First-principles data

Task: estimate the WC result for ordered BSi$_{1.5}$Ge$_{0.5}$P (C2).
Answer: mixing energy relative to BSi$_2$P and BGe$_2$P in the I-42d structure 1.141 meV atom⁻¹